HSE06@PBE gives Al2LaYO6 in R32 (1 + 1 superlattice) a computed band gap of 6.69 eV.
SevenNet-0 (machine-learned potential) predicts that LaScAg2O4 in #10 ((1,1) superlattice) has an average volume per atom of 16.9 Å^3/atom.
PET-MAD-S 1.6+D3(BJ) (machine-learned potential) gives Sc4AlGaN6 in Pmmn (2 + 2 superlattice) a heat of formation of -1.78 eV/atom.
r2SCAN meta-GGA predicts that CsLaHfZrO6 in Amm2 (2 + 2 superlattice) has an average volume per atom of 14.5 Å^3/atom.
PBE+D3 predicts that a sheet of Zn2PI (bilayer, 180° twist, I on top of I) has an interlayer binding energy of the bilayer of 0.293 J m⁻².
Stillinger-Weber (force field) predicts that Cd3ZnS2Te2 in Pm has a G_VRH of 25.93 GPa, a Hill Young's modulus EH of 67.30 GPa, a frequency of the highest optical mode at Γ in the computed cell of 391.6 cm-1, a Voigt-Reuss-Hill Poisson ratio ν_VRH of 0.298, a longitudinal wave speed cL in a polycrystal of 4.068 km/s and an aggregate shear-wave velocity VS of 2.183 km/s.
HSE06 hybrid DFT gives HfSi2C3 in #186 a computed band gap of 1.73 eV.
HSE06@PBE gives a sheet of Bi2Te2S (two layers, turned 180°, Te over S) a computed minimum direct band gap of 1.110 eV.
SevenNet-0 (machine-learned potential) predicts that Ba2TiRuO6 in P4/mmm has a heat of formation of -2.46 eV/atom.
vdW-DF-cx predicts that a sheet of WSSe (bilayer, 0° twist, S at the hollow site) (remark: doubtful) has a valence band maximum below the vacuum level of 4.47 eV.
DFT-LDA gives a sheet of BiInSeTe2 (two layers, turned 180°, Te over Se) (remark: doubtful) a valence band maximum below the vacuum level of 5.61 eV.
DFT-LDA gives a sheet of InPN2 (bilayer, one layer rotated by 180°, N at the hollow site) a N(E) within ~0.2 eV of EF of 0.234 states/eV per atom and an interlayer binding energy of the bilayer of 0.143 J m⁻².
PBE+D3(BJ) predicts that a sheet of InS (bilayer, parallel stacking, S over S) has a computed minimum direct band gap of 1.596 eV.
PBE+D3(BJ) gives Al2AsPS4Se4 in #81 ((2,2) superlattice) a volumetric mass density of 3.301 g/cm^3, an average nearest-neighbor distance of 2.228 Å, an a of 5.980 Å, an average nearest-neighbor distance around P (CN = 4) of 2.168 Å and an average nearest-neighbor distance around As (CN = 4) of 2.297 Å.
PBEsol+D3(BJ) predicts that a sheet of BeSiCS has a computed band gap of 0.37 eV.
r2SCAN meta-GGA predicts that SrSeS in Cmme (2 + 2 superlattice) has an average distance from Se to the nearest atom of 2.428 Å.
DFT (PBE) gives Al2AsP in P3m1 (1 + 1 superlattice) a hole effective mass (harmonic mean over directions) of 0.326 m_e.
HSE06 hybrid DFT predicts that a sheet of CdCl2 has an E_vac − E_CBM of 3.79 eV.
DFT (PBE) gives Nb3Au in #223 a heat of formation of -0.12 eV/atom.
rev-vdW-DF2 gives HfZrSn2S6Se2 in P3m1 (2 + 2 superlattice) (remark: doubtful: it includes the strain energy of another functional's geometry) a heat of formation of -0.98 eV/atom.
DFT (PBE) gives a sheet of Bi3N4 (bilayer, 180° twist, N on top of N) a WF of 6.35 eV.
DFT (PBEsol) predicts that Cd3ZnTeSSe2 in #6 ((2,2) superlattice) (remark: doubtful: the cells may differ in a second way, such as a distortion that only some of them made, so their differences needn't come from the stated change) has a heat of formation of -0.54 eV/atom.
MACE-MPA-0 (machine-learned potential) predicts that Hf3Ti in P4/mmm has a heat of formation of 0.08 eV/atom.
PET-OMat-S (machine-learned potential) predicts that HfTiN2 in #164 has a heat of formation of -1.48 eV/atom.
PET-OMAD-S (machine-learned potential) predicts that TiTaSi4 in F222 has a heat of formation of -0.63 eV/atom.
HSE06 hybrid DFT gives a sheet of NiClBr a computed band gap of 3.45 eV.
PBEsol+U gives MgFeS2O8 in #38 ((2,2) superlattice) a largest atomic spin magnetic moment of 3.734 Bohr magnetons.
DFT (PBEsol) predicts that Mg3SbAs in #13 ((2,2) superlattice) has an average volume per atom of 23.4 Å^3/atom.
DFT (PBEsol) gives ScGaIn2O6 in #187 ((1,1) superlattice) (remark: doubtful) a hole effective mass (harmonic mean over directions) of 1.681 m_e.
rev-vdW-DF2 gives a sheet of TiSe2 (remark: doubtful) a WF of 5.48 eV.
DFT (PBEsol) predicts that MgCdSe2 in #122 has a hole effective mass (harmonic mean over directions) of 0.343 m_e.
optB88-vdW gives ScNbSi2 in Pmn21 an average volume per atom of 16.8 Å^3/atom.